compound & symmetry & functional & average DOS within approximately ±0.4 eV of the Fermi level [states/eV per atom] \\
\hline
Mo4 S2 Se3 Te3 & Pm & r2SCAN & 0.317 \\